DFT results

Q: What does harmonic transition-state theory on RPBE//rev-vdW-DF2 give for the reaction CH2CCHC(CH2)O* + O* → CH2C(O)CHCCH* + OH* on Mo(110) (remark: a lower minimum lies just before the saddle)?
A: The log10(kf/s⁻¹) at 200 °C, per site at unit coverages is 0.4, the log10(kf/s⁻¹) at 300 °C, per site at unit coverages is 2.6 and the log10(kf/s⁻¹) at 400 °C, per site at unit coverages is 4.2.

Q: What does transition-state theory on ωB97M(2)//PBE0-D3(BJ) give for the gas-phase reaction Co(MeCp)(chd) + H2 → CoH(chd) + MeCpH (chd: 1,3-cyclohexadiene) (remark: not checked against measurements; the saddle lies below the separated products; far from the other functionals; the products need a change of spin; oxidative addition wasn't searched)?
A: The log10(k_obs/s⁻¹) under pseudo-first-order conditions, 100 Pa co-reactant, 200 °C is -32.5, the log10(k_obs/s⁻¹) under pseudo-first-order conditions, 100 Pa co-reactant, 300 °C is -24.8 and the log10(k_obs/s⁻¹) under pseudo-first-order conditions, 100 Pa co-reactant, 400 °C is -19.5.